DFT results

r2SCAN+rVV10 predicts that an MFM capacitor at 0 V (ferroelectric: Pca21 Hf₀.₅Zr₀.₅O₂ (111), both electrodes: Pt (111)) (6 cation planes thick, ordered alloy, fcc Pt strained to fit the film, abrupt single-domain model, polarization counted from cubic fluorite, with La in place of all the outermost cations and 1/2 O removed for each outermost cation at its top interface, polarized away from the top interface, at the interface that the polarization points toward) (remark: not checked against measurements) has a surface density of contacts between the film's Zr and the electrode's Pt of 15.5 per nm², a shortest Zr(film)–Pt(electrode) distance of 2.90 Å and an average Zr–Pt contact length (Zr in the film, Pt in the electrode) of 3.35 Å.